First-principles data

Crystal & Space group & Case & Theory & Remark & Result \\
\hline
Si2N2O & Cmc21 & interstitial H next to interstitial H, charge +1, spin 1/2, about C1 symmetry & r2SCAN on HSE06 geometries & this charge is never the stable one & N↑ − N↓ summed over all H atoms 0.78 electrons; N↑ − N↓ summed over all N atoms 0.14 electrons; N↑ − N↓ summed over all O atoms 0.07 electrons; N↑ − N↓ summed over all Si atoms 0.00 electrons \\
m-zirconia & - & oxygen–hydrogen complex (O$_{\mathrm{i}}$–H$_{\mathrm{i}}$), defect charge 0, electron spin 1/2, point symmetry ~C1 & hybrid DFT (HSE06) & this charge is never the stable one & N↑ − N↓ summed over all H atoms 0.00 electrons; N↑ − N↓ summed over all O atoms 1.02 electrons; N↑ − N↓ summed over all Zr atoms -0.02 electrons \\
monoclinic HfO2 & P21/c & interstitial H next to interstitial N, charge -1, spin 1/2, about C1 symmetry & r2SCAN on HSE06 geometries & this charge is never the stable one & N↑ − N↓ summed over all H atoms 0.02 electrons; N↑ − N↓ summed over all Hf atoms 0.03 electrons; N↑ − N↓ summed over all N atoms 0.55 electrons; N↑ − N↓ summed over all O atoms 0.41 electrons \\